Calculated properties

Calculations on an Al_C center in 4H-SiC [No. 186] (Al_C(h) in 4H, charge state +3, 2 unpaired e⁻, off-center, interstitial–vacancy-pair-like, phonon scattering by free carriers omitted, N = 1×10^20 cm^-3) with PBEsol (partly with r2SCAN force constants) + T-matrix and Boltzmann transport (remark: the same calculation in r2SCAN missed its lab check on dopants that give free carriers; the defect's scattering is probably a little low; leaves out scattering by the defect's spin or reorientation; from a small supercell, whose images affect the defect strongly) yield a mean defect scattering rate of 2 THz phonons of 2.5 ns⁻¹, a mean defect scattering rate of 3 THz phonons of 43 ns⁻¹, a mean defect scattering rate of 4 THz phonons of 210 ns⁻¹, a mean defect scattering rate of 6 THz phonons of 280 ns⁻¹, a mean defect scattering rate of 8 THz phonons of 210 ns⁻¹ and a mean defect scattering rate of 12 THz phonons of 200 ns⁻¹. Calculations on a Sn_Ga center in GaInZnO₄ [No. 160] (ordered model, q = +1, n_def = 1×10²⁰ cm⁻³, without phonon-carrier scattering) with HSE06 (partly with r2SCAN force constants) + T-matrix and Boltzmann transport (remark: the same calculation in r2SCAN missed its lab check on dopants that give free carriers; the defect's scattering is probably a little low; the real, disordered material conducts heat much less well) yield a mean defect scattering rate of 1 THz phonons of 0.098 ns⁻¹ and a mean defect scattering rate of 1.5 THz phonons of 0.63 ns⁻¹. With HSE06 (partly with r2SCAN force constants) + T-matrix and Boltzmann transport, we obtain for a Clᵢ center in zinc blende BP [No. 216] (+1 charge state, 1 × 10²⁰ defects per cm³, excluding phonon scattering by free carriers) (remark: the same calculation in r2SCAN missed its lab check on dopants that give free carriers; from a small supercell, whose images affect the defect strongly) a mean defect scattering rate of 1.5 THz phonons of 0.089 ns⁻¹, a mean defect scattering rate of 2 THz phonons of 0.40 ns⁻¹, a mean defect scattering rate of 3 THz phonons of 140 ns⁻¹, a mean defect scattering rate of 4 THz phonons of 6.9 ns⁻¹, a mean defect scattering rate of 6 THz phonons of 100 ns⁻¹ and a mean defect scattering rate of 8 THz phonons of 110 ns⁻¹. Calculations on an Au_Zn center in wurtzite ZnO [No. 186] (1×10²⁰ cm⁻³ defects in the +1 charge state, Au displaced from the lattice site on relaxation, without phonon–carrier scattering) with PBEsol (partly with r2SCAN force constants) + T-matrix and Boltzmann transport (remark: the same calculation in r2SCAN missed its lab check on dopants that give free carriers; the defect's scattering is probably a little low; the longest shear waves are probably too slow; sensitive to a small gap between the defect's levels) yield a mean defect scattering rate of 0.5 THz phonons of 0.083 ns⁻¹ and a mean defect scattering rate of 1 THz phonons of 1.7 ns⁻¹. Calculations on a Si_N center in wurtzite AlN (1 × 10^20 defects per cm^3, each with charge +1 and 2 unpaired electrons, no phonon scattering by free carriers) with PBEsol (partly with r2SCAN force constants) + T-matrix and Boltzmann transport (remark: the same calculation in r2SCAN missed its lab check on dopants that give free carriers; the defect's scattering is probably a little low; leaves out scattering by the defect's spin or reorientation; from a small supercell, whose images affect the defect strongly; sensitive to a small gap between the defect's levels) yield a mean defect scattering rate of 2 THz phonons of 80 ns⁻¹, a mean defect scattering rate of 3 THz phonons of 300 ns⁻¹, a mean defect scattering rate of 4 THz phonons of 360 ns⁻¹, a mean defect scattering rate of 6 THz phonons of 180 ns⁻¹, a mean defect scattering rate of 8 THz phonons of 190 ns⁻¹ and a mean defect scattering rate of 12 THz phonons of 170 ns⁻¹. With HSE06 (partly with r2SCAN force constants) + T-matrix and Boltzmann transport, we obtain for Ir on Si's site in β-Si3N4 [P63/m] (charge +1, no free-carrier scattering, 1e20 defects/cm³) (remark: the same calculation in r2SCAN missed its lab check on dopants that give free carriers; the defect's scattering is probably a little low; this method makes the pure crystal's conductivity far too high) a mean defect scattering rate of 2 THz phonons of 32 ns⁻¹, a mean defect scattering rate of 3 THz phonons of 310 ns⁻¹, a mean defect scattering rate of 4 THz phonons of 420 ns⁻¹, a mean defect scattering rate of 6 THz phonons of 140 ns⁻¹, a mean defect scattering rate of 8 THz phonons of 160 ns⁻¹ and a mean defect scattering rate of 12 THz phonons of 150 ns⁻¹.